{"compound": "intermetallic Sr2Au", "space_group": "I4/mcm", "system": "neutral V_{Au} center, Au-rich environment, 24 atoms per supercell", "method": "r2SCAN+D4", "formation energy [eV]": 1.79}